We ran MACE-MPA-0 (machine-learned potential) on tetragonal Cr-Ni-Cu compound CrNi5Cu2 (I4/mmm, no. 139) and found that its modulus of rigidity (Hill average) is 90.45 GPa, its VRH Young's modulus is 232.2 GPa, its single-crystal elastic constant C11 is 254.9 GPa, its single-crystal elastic constant C12 is 144.5 GPa, its single-crystal elastic constant C13 is 140.6 GPa and its single-crystal elastic constant C33 is 248.8 GPa.
We ran MACE-MPA-0 (machine-learned potential) on rhombohedral SrZnGe2O6 (R-3, no. 148) and found that its modulus of rigidity (Hill average) is 47.01 GPa, its VRH Young's modulus is 122.9 GPa, its single-crystal elastic constant C11 is 239.5 GPa, its single-crystal elastic constant C12 is 97.74 GPa, its single-crystal elastic constant C13 is 36.02 GPa and its single-crystal elastic constant C33 is 170.4 GPa.
When TiWV2C4 (C2/m) is calculated with PET-OMat-S (machine-learned potential), the modulus of rigidity (Hill average) is 194.4 GPa, the VRH Young's modulus is 472.4 GPa, the Hill-averaged Poisson ratio is 0.215, the longitudinal wave speed cL in a polycrystal is 8.078 km s⁻¹, the vt (polycrystal) is 4.868 km s⁻¹ and the Debye temperature derived from elastic moduli is 752.6 K.
When triclinic BaAgAuSiTe3Se (P1, no. 1) is calculated with PET-OMat-S (machine-learned potential), the modulus of rigidity (Hill average) is 9.55 GPa, the VRH Young's modulus is 25.20 GPa, the Hill-averaged Poisson ratio is 0.319, the longitudinal wave speed cL in a polycrystal is 2.451 km s⁻¹, the vt (polycrystal) is 1.263 km s⁻¹ and the Debye temperature derived from elastic moduli is 132.2 K.
We ran PET-OMat-S (machine-learned potential) on tetragonal Co-Ag-Pd compound Co4AgPd (P4/mmm, no. 123) and found that its modulus of rigidity (Hill average) is 64.80 GPa, its VRH Young's modulus is 169.8 GPa, its single-crystal elastic constant C11 is 251.9 GPa, its single-crystal elastic constant C12 is 77.78 GPa, its single-crystal elastic constant C13 is 122.2 GPa and its single-crystal elastic constant C33 is 191.5 GPa.
When monoclinic Hf3Zr2N4 (hafnium zirconium nitride) (C2/m, no. 12) is calculated with MACE-MPA-0 (machine-learned potential), the modulus of rigidity (Hill average) is 109.6 GPa, the VRH Young's modulus is 280.0 GPa, the Hill-averaged Poisson ratio is 0.277, the longitudinal wave speed cL in a polycrystal is 5.728 km s⁻¹, the vt (polycrystal) is 3.182 km s⁻¹ and the Debye temperature derived from elastic moduli is 446.6 K.
We ran PBEsol on InAl4P4As (I-4) (on the lattice of GaAl4P4As) and found that its modulus of rigidity (Hill average) is 41.19 GPa, its VRH Young's modulus is 108.1 GPa, its single-crystal elastic constant C11 is 141.5 GPa, its single-crystal elastic constant C12 is 67.43 GPa and its single-crystal elastic constant C13 is 78.05 GPa.
When triclinic C10H7I2NO3S (P-1, no. 2) is calculated with SevenNet-0+D3(BJ) (machine-learned potential) (remark: doubtful: it relaxed to a cell whose proportions differ from the given one's by over 8%), the modulus of rigidity (Hill average) is 4.79 GPa, the VRH Young's modulus is 12.85 GPa and the Hill-averaged Poisson ratio is 0.341.
We ran PBEsol on trigonal Cs2NiTeO6 (P-3m1, no. 164) (on the lattice of Cs2PdTeO6) and found that its modulus of rigidity (Hill average) is 18.00 GPa, its VRH Young's modulus is 44.93 GPa, its single-crystal elastic constant C11 is 38.85 GPa, its single-crystal elastic constant C12 is 16.76 GPa and its single-crystal elastic constant C13 is 1.50 GPa.
We ran PET-OMAD-S (machine-learned potential) on tetragonal Ag-Cu compound Ag5Cu3 (I4mm, no. 107) and found that its modulus of rigidity (Hill average) is 39.79 GPa, its VRH Young's modulus is 108.0 GPa, its single-crystal elastic constant C11 is 162.1 GPa, its single-crystal elastic constant C12 is 108.6 GPa, its single-crystal elastic constant C13 is 111.8 GPa and its single-crystal elastic constant C33 is 150.1 GPa.
We ran PET-OMAD-S (machine-learned potential) on monoclinic Pb3SSe2 (C2/m, no. 12) (C2/m order) and found that its modulus of rigidity (Hill average) is 23.24 GPa, its VRH Young's modulus is 60.19 GPa, its highest zone-center phonon frequency of the computed cell is 170.2 cm-1, its energy relative to the C2/c ordering is -1.055 meV atom⁻¹, its Hill-averaged Poisson ratio is 0.295 and its longitudinal wave speed cL in a polycrystal is 3.129 km s⁻¹.
When monoclinic SrSe2 (strontium selenide) (C2/c, no. 15) (on the lattice of CaSe2) is calculated with PET-OMAD-S (machine-learned potential), the modulus of rigidity (Hill average) is 9.01 GPa, the VRH Young's modulus is 25.75 GPa, the Hill-averaged Poisson ratio is 0.429, the longitudinal wave speed cL in a polycrystal is 3.628 km s⁻¹, the vt (polycrystal) is 1.279 km s⁻¹ and the Debye temperature derived from elastic moduli is 148.7 K.
When ZnIn2PbAs4 (I-42m) is calculated with SG4, the modulus of rigidity (Hill average) is 24.78 GPa, the VRH Young's modulus is 64.73 GPa, the single-crystal elastic constant C11 is 76.06 GPa, the single-crystal elastic constant C12 is 45.33 GPa, the single-crystal elastic constant C13 is 44.87 GPa and the single-crystal elastic constant C33 is 78.82 GPa.
When Li2ThAs2 (P-3m1) is calculated with PET-OMat-S (machine-learned potential), the modulus of rigidity (Hill average) is 35.03 GPa, the VRH Young's modulus is 85.70 GPa, the single-crystal elastic constant C11 is 109.3 GPa, the single-crystal elastic constant C12 is 23.09 GPa, the single-crystal elastic constant C13 is 28.88 GPa and the single-crystal elastic constant C33 is 85.71 GPa.
When tetragonal Ca-Ag compound Ca2Ag (I4/mcm, no. 140) is calculated with PET-OMAD-S (machine-learned potential), the modulus of rigidity (Hill average) is 16.09 GPa, the VRH Young's modulus is 40.88 GPa, the single-crystal elastic constant C11 is 52.47 GPa, the single-crystal elastic constant C12 is 21.29 GPa, the single-crystal elastic constant C13 is 19.11 GPa and the single-crystal elastic constant C33 is 44.19 GPa.
When Mn2CoN (P-6m2) is calculated with SevenNet-0 (machine-learned potential), the modulus of rigidity (Hill average) is 38.53 GPa, the VRH Young's modulus is 107.0 GPa, the single-crystal elastic constant C11 is 217.6 GPa, the single-crystal elastic constant C12 is 156.4 GPa, the single-crystal elastic constant C13 is 104.5 GPa and the single-crystal elastic constant C33 is 275.0 GPa.
When monoclinic LiAgHgSiS4 (Pc, no. 7) is calculated with SevenNet-l3i5 (machine-learned potential), the modulus of rigidity (Hill average) is 14.48 GPa, the VRH Young's modulus is 38.92 GPa, the Hill-averaged Poisson ratio is 0.344, the longitudinal wave speed cL in a polycrystal is 3.722 km s⁻¹, the vt (polycrystal) is 1.815 km s⁻¹ and the Debye temperature derived from elastic moduli is 215.7 K.
We ran SevenNet-0 (machine-learned potential) on tetragonal Nb-Ag compound NbAg8 (I4/mmm, no. 139) and found that its modulus of rigidity (Hill average) is 19.27 GPa, its VRH Young's modulus is 54.21 GPa, its single-crystal elastic constant C11 is 125.2 GPa, its single-crystal elastic constant C12 is 79.78 GPa, its single-crystal elastic constant C13 is 88.85 GPa and its single-crystal elastic constant C33 is 108.7 GPa.
When rhombohedral Cd2CrAl3O8 (cadmium chromium aluminum oxide) (R-3m, no. 166) is calculated with PET-OMat-S (machine-learned potential), the modulus of rigidity (Hill average) is 70.13 GPa, the VRH Young's modulus is 185.0 GPa, the single-crystal elastic constant C11 is 270.1 GPa, the single-crystal elastic constant C12 is 110.3 GPa, the single-crystal elastic constant C13 is 113.5 GPa and the single-crystal elastic constant C33 is 325.5 GPa.
When rhombohedral MgCd2ZnTe4 (magnesium cadmium zinc telluride) (R3m, no. 160) (R3m order with 30% unlike pairs) is calculated with PET-OMat-S (machine-learned potential), the modulus of rigidity (Hill average) is 13.80 GPa, the VRH Young's modulus is 36.68 GPa, the single-crystal elastic constant C11 is 57.06 GPa, the single-crystal elastic constant C12 is 26.27 GPa, the single-crystal elastic constant C13 is 22.88 GPa and the single-crystal elastic constant C33 is 64.18 GPa.
We ran Stillinger-Weber (force field) on rhombohedral Hg2Cd3Te5 (mercury cadmium telluride) (R3m, no. 160) and found that its modulus of rigidity (Hill average) is 17.61 GPa, its VRH Young's modulus is 46.42 GPa, its single-crystal elastic constant C11 is 68.18 GPa, its single-crystal elastic constant C12 is 30.88 GPa, its single-crystal elastic constant C13 is 28.48 GPa and its single-crystal elastic constant C33 is 70.44 GPa.
We ran rigid-ion Morse (force field) on MnAl2SnO6 (R3) and found that its modulus of rigidity (Hill average) is 88.89 GPa, its VRH Young's modulus is 229.0 GPa, its single-crystal elastic constant C11 is 356.8 GPa, its single-crystal elastic constant C12 is 147.6 GPa, its single-crystal elastic constant C13 is 92.57 GPa and its single-crystal elastic constant C33 is 272.4 GPa.
When Mo4NiGaS8 (F-43m) is calculated with MACE-MPA-0 (machine-learned potential), the modulus of rigidity (Hill average) is 48.42 GPa, the VRH Young's modulus is 129.3 GPa, the single-crystal elastic constant C11 is 184.3 GPa, the single-crystal elastic constant C12 is 103.8 GPa, the single-crystal elastic constant C44 is 54.79 GPa and the Hill-averaged Poisson ratio is 0.335.
We ran PBEsol on Sr2SnPtO6 (Fm-3m) and found that its modulus of rigidity (Hill average) is 84.09 GPa, its VRH Young's modulus is 215.3 GPa, its single-crystal elastic constant C11 is 335.2 GPa, its single-crystal elastic constant C12 is 77.29 GPa, its single-crystal elastic constant C44 is 62.74 GPa and its Hill-averaged Poisson ratio is 0.280.